Computed values

| Formula | System | Functional | Result |
|---|---|---|---|
| gaseous SnOCl⁺ | singlet, rearranged, cation of: chlorooxotin | ωB97X-D3(BJ) | internuclear separation R(Sn–O) 1.989 angstrom; internuclear separation R(Sn–Cl) 2.570 angstrom; bond angle ∠(Cl–Sn–O) 42 degrees |
| the first transition state in the aqueous cleavage of the Sn-O bond of Sn(OH)3-OSn(OH)3 (a cluster model of SnO2) by HF with H3O⁺ | 3 further explicit waters, etchant at 1 mol/L, its parts already together, a path on which the metal first binds the new group; at this point: Sn-F forms | B3LYP-D4/C-PCM | Sn–O_LG distance (LG: leaving group) 2.070 angstrom; unsigned wavenumber of the imaginary mode 100 cm⁻¹; Sn-F distance (forming bond) 3.031 angstrom; forming bond–leaving group bond angle 77 degrees |